Computed values

At the PBEsol level, O4SnTi (P2_1/c) shows a calculated density of 6.188 g/cm3, a mean nearest-neighbour (NN) spacing of 1.983 angstrom, an a-axis length of 4.990 angstrom, a cell length b of 4.983 angstrom, a c lattice constant of 4.978 angstrom and a lattice angle β of the conventional cell of 91.20 degrees. According to r²SCAN, a neutral magnesium-on-calcium antisite defect in CaMgSi (calcium magnesium silicide) (Pnma) (24-atom cell, from the pure elements) (remark: doubtful: it includes the strain energy of another functional's geometry) has a formation enthalpy of 1.20 eV. At the r²SCAN level, the (10-10) surface of Ta2N (P-31m) (4.6 Å film) shows a work function φ of 3.68 eV. According to PBEsol, gallium incorporated on the silicon sublattice (site 2 of 2) in ordered Ge0.25Si0.75O2 (C2) (1 in 6) has a cell length b of 7.181 angstrom and a mean dopant–neighbour distance over the 4 closest atoms of 1.825 angstrom.